LDA run on rutile-phase TiO2 containing 2 Bi in place of Ti and 1 vacant O site per 12 formula units, stress-free P1 cell, most stable atomic arrangement found, axes from the ideal rutile unit cell (a ≤ b) (remark: the same calculation in r2SCAN+rVV10 missed its lab check; the rutile cell is partly reconstructed; the rutile cell can't hold a distortion that may lower it; functionals disagree on whether it's polar; the cell is polar, so this may be a frozen ferroelectric's response; undoped rutile TiO2 comes out much too soft) finished: frequency of the b-polarised soft phonon = 212 cm-1, fractional soft-mode contribution to ε_ion along b = 0.13